DFT results

r2SCAN run on Al substituting for Cu at the metastable form of the coincidence interface of Al-terminated θ-CuAl2(001) with Ta-terminated WC-type TaN(0001), one antisite atom per 1.08 nm², matched at 3:15 surface cells, rotated by 15°, TaN strained by 0.1% and -3.7% (remark: not checked against measurements; an idealized interface, with no sites tried inside the TaN; the clean interface may be only metastable; the fracture surfaces are metastable; a lower, rearranged form on a fracture surface isn't counted; the host has moments that may be an artifact; the conductor would break within itself first) finished: free-surface segregation energy from a substitutional site in bulk CuAl2 (negative if bound) (antisite atom on the TaN fracture surface) = -1.21 eV